DFT results

hexagonal TaN in P6̄2m, carbon trapped by the tantalum vacancy, the lowest of the inequivalent Ta sites, C next to 1 N, host N displaced off the lattice sites
functional: r2SCAN
remark: not checked against measurements; the lowest interstitial has a host atom off its site, which may take a high barrier to reach; in the undisturbed crystal it would dissolve less, bind to vacancies much more strongly and perhaps move faster; includes the vacancy's move to another kind of site; a site further from the vacancy may bind it more
interstitial C–vacancy binding energy without zero-point correction (positive = attractive): -0.77 eV
E_bind(C_i–vacancy) incl. ZPE (attraction positive): -0.76 eV

rutile SnO2 in P42/mnm, Al on Sn's site next to Ta on Sn's site, charge +1, spin 1/2, about Cs symmetry, nucleus: Sn with 6 O at 2.07 to 2.08 Å, 4.6 Å from the atom with the most spin
functional: PBEsol on HSE06 geometries
Voronoi spin population of the atom: -0.001 electrons

surface reaction SiI₃CH₃_ads → SiI₂CH₃_ads + I_ads on tetragonal MoSi₂(110) terminated by both Mo and Si atoms
functional: harmonic transition-state theory on RPBE//rev-vdW-DF2
remark: the saddle has no imaginary mode on a rigid slab; the barrier may be too low, as DFT didn't follow the whole path; an earlier saddle may be higher
log10 of the forward rate constant in s⁻¹ at 200 °C: 9.4
log10 of the forward rate constant in s⁻¹ at 300 °C: 10.0
log10 of the forward rate constant in s⁻¹ at 400 °C: 10.4
base-10 logarithm of the per-site reverse rate constant in s⁻¹ at 300 °C and unit coverages: 2.7
log₁₀ of the surface reaction probability per collision from the gas phase at 300 °C: 0.0

BN, N knock-on, hexagonal BN structure, bonded to 3 B, 192-atom cell at 0 K, at r2SCAN+rVV10's lattice, kicked along [0 -1 1 0.32], 63° from pointing at a bonded neighbour, on a line that passes 1.2 Å from the B atom 2.6 Å ahead, one trajectory after a recoil of 24.8 eV
functional: r2SCAN
remark: not checked against measurements
maximum potential energy along the trajectory relative to the perfect crystal: 20.18 eV